{"compound": "amorphous Al2O3 with an amorphous ZrO2 overlayer", "system": "Al atom (bonded to 4 O at 1.76 to 1.95 Å and 1 Zr at 3.20 Å; 1.8 Å from the defect's centre; 1.0 Å into the amorphous Al2O3 from the interface) at an O vacancy (charge +1; spin moment 1 μB; 0.5 Å into the amorphous Al2O3 from the interface) in a stack", "method": "PBEsol ΔSCF on HSE06 geometries", "remark": "atoms' shifts narrowly missed their lab check; one small model of the interface; the frozen core made Al's shifts 12% off in test molecules", "Al 2p chemical shift due to initial-state effects, relative to the same atom in the defect-free system [eV]": 0.14}